- metaarsenic acid (HAsO3) [P1]: r2SCAN+rVV10 E_form -1.2 eV/atom
- CaMn4O8 [Cm]: r2SCAN+U E_form -2.2 eV/atom
- Mn5Co2Ga [Pmn21]: r²SCAN E_form -0.1 eV/atom
- La2Co3Ge5 [Ibam], treated as non-magnetic: GGA-PBE E_form -0.6 eV/atom
- beta-LFP: r²SCAN E_form -2.2 eV/atom; vs measured: LiFePO4 (triphylite, Pnma): formation enthalpy = -1616 kJ/mol, or -2.393 eV/atom (298 K)
- boron trioxide (B2O3) [Pbcn]: r²SCAN E_form -2.5 eV/atom; vs measured: B2O3 (phase not stated): formation enthalpy = -1273.5 kJ/mol (298.15 K)
- LuHfSbO6 [P2/c]: r2SCANh E_form -3.0 eV/atom
- CdIBr [R3m]: r2SCAN+D4 E_form -0.9 eV/atom
- La4Al5Si3H4 [Pmm2]: GGA-PBE E_form -0.5 eV/atom
- CsLiMoO4 [Cc]: r2SCANh E_form -2.3 eV/atom
- tin (Sn) [C2/m]: GGA-PBE E_form 0.0 eV/atom; vs measured: Sn (grey, Fd-3m): formation enthalpy = -2.1 kJ/mol (298 K)
- Sr2BN2I [P63/mmc]: r2SCAN+rVV10 E_form -1.5 eV/atom
- Na3BO3 [P63/m]: r²SCAN E_form -2.1 eV/atom
- bromosodalite (Na4Al3Si3O12Br): r²SCAN E_form -2.9 eV/atom
- tetragonal Rb2KInF6: GGA-PBE E_form -2.7 eV/atom
- LiMnOF2 [Cc]: r²SCAN E_form -2.6 eV/atom